Calculated properties

Crystal & Case & Theory & Remark & Result \\
\hline
suspended 12-cation-layer-thick TiO$_{2}$ membrane cut parallel to the (110) plane of anatase (I41/amd) & with 1 H2O taken up on each face per 25 Å² cell & r2SCAN+rVV10 & this method missed its lab check & surface energy (mean of both faces, relative to the crystal and free H2O at 0 K) 0.49 J/m²; energy change from the bare film (per H2O taken up, negative if favorable) -1.637 eV \\
slab model of the orthorhombic Pbcn HfO$_{2}$ (111) surface (free-standing, 5 cation layers) & indexed on a 4.9 × 5.7 × 5.2 Å cell, at +1.5% biaxial strain, bare & r2SCAN+rVV10 & not checked against measurements & surface energy (mean of both faces, relative to the equally strained crystal) 1.70 J/m²; energy relative to the bulk monoclinic (P21/c) phase without strain 662.8 meV per cation; energy of the equally strained crystal that it was cut from relative to the bulk monoclinic (P21/c) phase without strain 138.0 meV per cation; magnitude of the difference between its faces' vacuum levels 0.00 eV \\